Compound & Case & Theory & Fe partial atomic charge (Hirshfeld) [e] & Hirshfeld charge on each N,N'-diisopropylacetamidinato ligand [e] & net Hirshfeld spin population at the Fe site & Hirshfeld spin population on each N,N'-diisopropylacetamidinato ligand \\
\hline
gaseous Fe(iPr-amd)2⁺ & sextet, cation of: bis(N,N'-diisopropylacetamidinato)iron & ωB97X-D3(BJ) & 0.60 & 0.20 & 4.08 & 0.46 \\